PBEsol on HSE06 geometries gives interstitial Si in β-Si3N4 [P63/m] (charge +1, spin 1/2, about S6 symmetry) a N↑ − N↓ summed over all N atoms of 0.30 electrons and a N↑ − N↓ summed over all Si atoms of 0.70 electrons.

HSE gives V_O-N_O in sinoite (N2OSi2) (Q = +2, S = 1/2, point group ~Cs) a N↑ − N↓ summed over all N atoms of 0.98 electrons, a N↑ − N↓ summed over all O atoms of 0.01 electrons and a N↑ − N↓ summed over all Si atoms of 0.01 electrons.